CeOSbZn (No. 129), (100) facet, film thickness 6.1 Å
functional: DFT (PBEsol)
E_vac − E_F: 3.0 eV

Ge3Mg4N8Si (No. 1)
functional: DFT (PBEsol)
mass per unit volume: 4.115 g/cc
average nearest-neighbor distance ⟨d_NN⟩: 1.877 Å
unit-cell parameter a: 5.126 Å
b: 5.442 Å
unit cell dimension c: 6.585 Å
average distance between Ge and its 4 nearest neighbours: 1.864 Å

CMoN2Nb3 (No. 107), (100) facet, film thickness 10.9 Å
functional: DFT (PBEsol)
average DOS within approximately ±0.2 eV of the Fermi level: 0.568 states/eV per atom

Pb4ScTa (No. 22)
functional: DFT (PBE)
mean atomic volume: 25 Å³ per atom

Sr5ZrTi4O15 (R-3m), neutral Ti vacancy (site 2 of 2), 25-atom cell
functional: DFT (PBE)
total magnetic moment per cell: 4 μ_B
maximum local spin moment: 0.475 μ_B

Sc8Cu3AgAl4 (Pm-3m)
functional: DFT-LDA
mass per unit volume: 4.471 g/cc
average nearest-neighbor distance ⟨d_NN⟩: 2.822 Å
unit-cell parameter a: 6.577 Å
average distance between Cu and its 8 nearest neighbours: 2.831 Å
average distance between Ag and its 8 nearest neighbours: 2.901 Å

AsB2Sb (No. 160), (11-20) facet, film thickness 5.3 Å
functional: DFT (r2SCAN)
remark: doubtful: it includes the strain energy of another functional's geometry
surface energy σ: 1.4 J m⁻²

GaIn3O6 (No. 146), Ce atom occupying an In lattice site (site 3 of 3), x_Ce = 16.7%
functional: DFT (PBE)
remark: doubtful: the moment doesn't fit the electron count, so bands are partly filled on this k-mesh
total magnetic moment per cell: 0.559 μ_B
maximum local spin moment: 0.576 μ_B

Cd2S3Se4Te3Zn8 (No. 6)
functional: DFT (PBE)
remark: doubtful: it includes the strain energy of another functional's geometry
heat of formation: -0.6 eV atom⁻¹

Se4TaW (No. 187)
functional: PBE+D3(BJ)
average DOS within approximately ±0.4 eV of the Fermi level: 0.360 states/eV per atom

Li2PtF6 (P42/mnm), (001) surface, 13.7 Å film
functional: rSCAN
VBM depth below vacuum: 7.5 eV

MgEu (Pm-3m)
functional: DFT (PBE)
calculated band-gap energy: 0.0 eV

HfN5Nb2TaZr (No. 44)
functional: SevenNet-0 (machine-learned potential)
largest normal-mode wavenumber at the simulation cell's Brillouin-zone center: 506.7 cm^-1

MoNbS2Se2 (No. 187), neutral S monovacancy, 24 atoms per supercell, pure elements as reference
functional: PBE+D3(BJ)
defect formation enthalpy ΔH_f: 2.9 eV

Hf2NbO12Pb4Zr (No. 139)
functional: DFT (PBE)
mass per unit volume: 9.102 g/cc
average nearest-neighbor distance ⟨d_NN⟩: 2.222 Å
unit-cell parameter a: 5.866 Å
unit cell dimension c: 16.56 Å
average distance between Nb and its 6 nearest neighbours: 2.020 Å
average distance between Zr and its 6 nearest neighbours: 2.111 Å

GeSiO4 (C2221), (110) surface, 15.0 Å film
functional: DFT-LDA
remark: doubtful: it includes the strain energy of another functional's geometry
surface energy σ: 1.1 J m⁻²